Computed values

Calculations on Sc6MgNi2 (No. 71) with r2SCAN yield an imaginary part of the interband dielectric function at 3 eV of 10 and an imaginary part of the interband dielectric function at 5 eV of 5.2.